Simulation summary

According to r²SCAN, AsGa has a largest squared electromechanical coupling factor for thickness-shear vibration of 0.8 %, a maximum effective transverse piezoelectric stress constant of a clamped thin film of 0.24 C/m² and a max. energy harvesting FoM of 0.5 GPa. According to r²SCAN, Al6O12SeSr4 (space group I-43m) has a largest squared electromechanical coupling factor for thickness-shear vibration of 7.3 %, a maximum effective transverse piezoelectric stress constant of a clamped thin film of 0.55 C/m² and a max. energy harvesting FoM of 3.7 GPa. According to r2SCAN+rVV10 and r2SCAN, As3Ca3La (space group P2_13) has a largest squared electromechanical coupling factor for thickness-shear vibration of 1.1 %, a maximum effective transverse piezoelectric stress constant of a clamped thin film of 0.31 C/m² and a max. energy harvesting FoM of 0.47 GPa. At the r²SCAN level, C2NiSr (space group Amm2) shows a largest squared electromechanical coupling factor for thickness-shear vibration of 0.7 %, a maximum effective transverse piezoelectric stress constant of a clamped thin film of 0.73 C/m² and a max. energy harvesting FoM of 3.4 GPa.